## cubic Sc$_6$LuGaO [F$\bar{4}$3m]
PBEsol results
volume: 20.1 Å^3/atom